Formula  Symmetry  Case  Method  Remark  Surface energy [J/m2]
(C2H6)(CH4)(HCl)2(PClF2)  P1, No. 1  (11-1) facet  r2SCAN+rVV10  perhaps lowered by a distortion  0.07